Computed values

## tetragonal Zr₂OsPdSb₂ (zirconium osmium palladium antimonide) [I4̄2d]
r²SCAN results
number of 5s electrons per antimony atom in filled states: 1.5
barycentre of the filled part of the Sb 5s band referenced to the valence band edge Ev: -9.96 eV
number of 5p electrons per antimony atom in filled states: 3.6
barycentre of the filled part of the Sb 5p band referenced to the valence band edge Ev: -3.36 eV

## Sr2ScO3Br [P4/nmm]
r2SCAN+rVV10 results
number of 3d electrons per scandium atom in filled states: 1.3
barycentre of the filled part of the Sc 3d band referenced to the valence band edge Ev: -2.05 eV
number of 2p electrons per oxygen atom in filled states: 5.2
barycentre of the filled part of the O 2p band referenced to the valence band edge Ev: -1.47 eV
number of 4p electrons per bromine atom in filled states: 5.7
barycentre of the filled part of the Br 4p band referenced to the valence band edge Ev: -2.08 eV

## tetragonal YFeNiGe₂ (yttrium iron nickel germanide) [I4̄m2]
r²SCAN results
number of 4d electrons per yttrium atom in filled states: 2.1
occupied Y 4d band centre relative to EF: -2.71 eV
number of 3d electrons per iron atom in filled states: 6.8
occupied Fe 3d band centre relative to EF: -2.35 eV
number of 3d electrons per nickel atom in filled states: 8.9
occupied Ni 3d band centre relative to EF: -2.00 eV

## tetragonal TlLa₅Te₄ (thallium lanthanum telluride) [I4/m]
r2SCAN+rVV10 results
number of 6s electrons per thallium atom in filled states: 1.3
occupied Tl 6s band centre relative to EF: -6.55 eV
number of 6p electrons per thallium atom in filled states: 2.3
occupied Tl 6p band centre relative to EF: -0.92 eV
number of 5d electrons per lanthanum atom in filled states: 2.1
number of 4f electrons per lanthanum atom in filled states: 0.2